{"compound": "B2 RhMg", "method": "LDA", "electronic density of states near the Fermi level (within about 0.4 eV) [states/eV per atom]": 0.712}
{"compound": "MoW₃B₈", "space_group": "P3m1", "method": "PBE", "electronic density of states near the Fermi level (within about 0.4 eV) [states/eV per atom]": 0.289}
{"compound": "TiHf₂CN₂", "space_group": "P3m1", "system": "fluorine atom occupying a carbon lattice site (F_C), 1 out of 4", "method": "vdW-DF2", "electronic density of states near the Fermi level (within about 0.4 eV) [states/eV per atom]": 0.348}
{"compound": "C49 TiSi2", "space_group": "Cmcm", "system": "Sb substituting for Si (12-fold site), 25% Sb", "method": "LAK", "electronic density of states near the Fermi level (within about 0.4 eV) [states/eV per atom]": 0.514}